{"compound": "calcium indium selenide (CaIn₂Se₄)", "space_group": "I4̄", "method": "DFT (PBE)", "orientationally averaged effective hole mass (harmonic average) [m_e]": 1.352}
{"compound": "cotunnite-type CaH2", "space_group": "Pnma", "system": "+4.5% shear strain between [001] and [100]", "method": "DFT (PBE)", "strain energy [meV atom⁻¹]": 2.655, "shear component of the stress tensor [GPa]": 1.587}